r2SCAN gives ZnZr2 (space group I4/mmm, no. 139) a Zr-projected ⟨ωph⟩ of 141 cm-1 and a Zn-projected ⟨ωph⟩ of 128 cm-1.
r2SCAN gives IrPTe (space group P213, no. 198) an ωLO,max of 390 cm-1.
r2SCAN predicts that Ca3Ta2O8 (space group I41/a) (at 300 K) has an intragrain lattice thermal conductivity along a for a grain size of 100 nm of 1.7 W/m-K, a lattice contribution to the thermal conductivity along b within one grain of size 100 nm of 1.7 W/m-K and a c-axis κph within one 100 nm crystallite of 1.8 W/m-K.
r2SCAN with spin–orbit coupling predicts that free holes in AsGeSe (space group C2/m, no. 12) (remark: The undoped crystal's own electrons and holes change the coefficient by 10 μV/K or more up to 10¹⁸ per cm³ at 600 K and up to 10¹⁹ at 900 K, and the second set's often at heavier doping and lower temperature too. Those values, of which some even have their sign reversed, hang on the gap, and on giving electrons and holes the same relaxation time. r2SCAN usually makes a gap too narrow. HSE06 gives these bands a gap of 1.06 eV) has a Seebeck coefficient α for a doping density of 1e+18/cm³ at 600 K of 545 uV/K, a Seebeck coefficient α for a doping density of 1e+19/cm³ at 600 K of 432 uV/K, a Seebeck coefficient α for a doping density of 1e+20/cm³ at 600 K of 242 uV/K and a Seebeck coefficient α for a doping density of 1e+21/cm³ at 600 K of 83 uV/K.